Calculated properties

paraelectric LiNbO3 (R-3c)
functional: DFT-PBE
remark: doubtful: it includes the strain energy of another functional's geometry
total energy with respect to the R3̄ structure: 14.25 meV atom⁻¹

C (Fd-3m)
functional: DFT-PBE
remark: doubtful: it includes the strain energy of another functional's geometry
total energy with respect to the R3̄ structure: -820.1 meV atom⁻¹